PBEsol+DMFT gives AsMnRu2 (space group No. 225) a largest lasting moment of a d shell in the paramagnet of 3.495 μB and a largest instantaneous moment of a d shell of 3.663 μB. DFT (r2SCAN) gives a CaCu2GaGe(100) slab (space group No. 44) (12.0 Å film) a mean distance to the nearest neighbour of 2.511 Å, a distance between the film's outermost nuclei of 10.22 Å and a shortest distance between two atoms of 2.283 Å. MACE-MPA-0 (machine-learned potential) predicts that BiN2SnTi4 (space group No. 187) has a lowest optical phonon at the zone centre (negative if imaginary) of 52.99 cm⁻¹. PET-OMat-S (machine-learned potential) gives RuCo5Ni (space group R3m) a bulk modulus of 186 GPa. r²SCAN+D4 gives an Ag5Cu4(010) slab (space group No. 69) (8.1 Å film) (remark: doubtful: it includes the strain energy of another functional's geometry) a surface energy of 1.47 J/m2. DFT (r2SCAN) predicts that ordered Cs0.5Rb0.5Se3 (space group No. 1) has an electron effective mass of 1.09 m_e. MS1 gives a neutral vacancy on the gallium sublattice (site 1 of 7) in ordered In0.125Ga0.875Te0.25Se0.75 (space group No. 1) (32-atom cell) (remark: doubtful: the moment doesn't fit the electron count, so bands are partly filled on this k-mesh) a net spin moment of the cell of 0.557 μB and a largest spin moment on one atom of 0.048 μB. hybrid DFT (HSE06) gives a gallium substitutional on iridium in A15 IrNb3 (25% Ga) a density of states within about 0.4 eV of the Fermi level of 0.625 states/eV per atom. BEEF-vdW gives Fe3Ni (space group No. 10) a density of states within about 0.4 eV of the Fermi level of 0.904 states/eV per atom, a spin polarisation near the Fermi level of -52.09 % and a largest spin moment on one atom of 2.592 μB. DFT (r2SCAN) gives MgSiTe4Tl2 (space group No. 121) a volume of 32.4 Å³/atom. hybrid DFT (HSE06) predicts that a Rh2Sn3(11-20) slab (space group No. 194) (8.3 Å film) (remark: doubtful: it includes the strain energy of another functional's geometry) has a surface energy of 1.19 J/m2. DFT (r2SCAN) gives a niobium substitutional on titanium in C4Si3Ti (space group No. 38) (1 in 6) a substitution energy of 1.77 eV. DFT (PBEsol) predicts that Cu5O8 (space group No. 216) has a lattice constant a of 8.159 Å, a density of 5.451 g/cm³, a mean distance to the nearest neighbour of 1.918 Å and a mean distance from Cu to its 4 nearest neighbours of 1.929 Å. DFT (r2SCAN) gives a zinc substitutional on scandium in scheelite scandium orthovanadate (1 in 10) a lattice constant a of 4.846 Å, a lattice constant c of 10.64 Å, a mean distance from the doped site to its 8 nearest neighbours of 2.255 Å and a change in volume per atom of -0.028 %. hybrid DFT (HSE06) gives a HfS6Zr2(11-20) slab (space group No. 164) (9.4 Å film) an ionization potential of 5.65 eV. TPSS predicts that Al2As5Ga3InP (space group No. 8) (remark: doubtful: it includes the strain energy of another functional's geometry) has an energy of mixing from InAl5PAs5 and InGa5PAs5 in the Cm structure of 1.012 meV/atom. DFT (r2SCAN) predicts that CoRuSi2Y2 (space group No. 115) has a lattice constant a of 4.054 Å and a lattice constant c of 6.637 Å. DFT (r2SCAN) predicts that a neutral Rb vacancy in RbMnCl2Br (space group I4/mcm) (40-atom cell) (remark: doubtful: the moment doesn't fit the electron count, so bands are partly filled on this k-mesh) has a net spin moment of the cell of 0.746 μB and a largest spin moment on one atom of 4.498 μB. PBEsol+SOC gives a film with its surfaces parallel to the (001) planes of thorium nitride (about 13 Å thick) a work function of 1.77 eV. DFT (PBEsol) gives an oxygen substitutional on fluorine (site 2 of 5) in F7HK2Ti (space group No. 11) (1 in 28) a net spin moment of the cell of 1 μB. r²SCAN+D3(BJ) gives GeSeTe (space group No. 156) a density of states within about 0.2 eV of the Fermi level of 0.496 states/eV per atom and a mean Fermi velocity of 5.680 10⁵ m/s. PBEsol+D3(BJ) predicts that an AgAlMg2S4(100) slab (space group No. 121) (14.2 Å film) (remark: doubtful: it includes the strain energy of another functional's geometry) has a surface energy of 1.19 J/m2. N12 gives a neutral vacancy on the indium sublattice (site 1 of 2) in Cl6In2RbSc (space group No. 146) (30-atom cell) a net spin moment of the cell of 0.998 μB and a largest spin moment on one atom of 0.333 μB. DFT (PBEsol) predicts that a Hf5NiRu4(110) slab (space group No. 123) (6.8 Å film) (remark: doubtful) has a density of states within about 0.2 eV of the Fermi level of 0.643 states/eV per atom.